According to rev-vdW-DF2//r2SCAN+rVV10, the etch step CH3Cl(g) → CH3 (on 1 Ge) + Cl (on 1 Ge) (CH3Cl breaking its C-Cl bond) on bare Ge(100) slab with p(2×2) buckled dimer rows (1.28 nm² cell) (remark: not checked against measurements) has an E_ads before reaction (negative = bound) of -0.43 eV and a reaction energy relative to the separated reactants of -2.00 eV.
At the HSE06-D3(BJ)//r2SCAN+rVV10 with a ωB97M-V cluster correction level, the etch step (*Ge)(*Si)SiCl2 + HCl(g) → (*Si)SiCl3 + *GeH (HCl breaking the Si-Ge back bond; once the site has reacted with 1 HCl) on 2×1-reconstructed Si0.5Ge0.5(100) surface, one Cl per dimer atom (1.22 nm² cell) (remark: not checked against measurements; includes the strain of a crowded layer; one random arrangement of the alloy) shows an E_ads before reaction (negative = bound) of -0.17 eV.
At the ωB97M-V//r2SCAN+rVV10 with a CCSD(T) cluster correction level, the etch step (*O)Si(OH)3 + H2O(g) → *OH + Si(OH)4(g) (H2O breaking the last Si-O back bond; once the site has reacted with 1 H2O) on amorphous SiO2 with an OH coverage of 4.1 nm⁻² (at a site where one Si atom starts bonded to O at 1.61, O at 1.62, O at 1.63, O at 1.64 Å, 1.45 nm² cell) (remark: not checked against measurements; one patch of a glass that a learned potential made; one site of one small amorphous model; the surface is metastable, as it has a lower form) shows an E_ads before reaction (negative = bound) of -0.69 eV, a ΔE_rxn (separated reactants → separated products) of 0.85 eV, an energy of the adsorbed product state with respect to the separated reactants of -0.36 eV and a product desorption energy of 1.21 eV.
At the r2SCAN+rVV10 level, the reaction AsH3(g) → AsH2* + H* (dissociative adsorption) at two neighbouring top atoms (bare Si and bare Si) on H-terminated Si(111) except at the reaction site (1.15 nm² cell) (remark: not checked against measurements) shows an E_ads before reaction (negative = bound) of -0.73 eV and a reaction energy from separated reactants to product of -2.76 eV.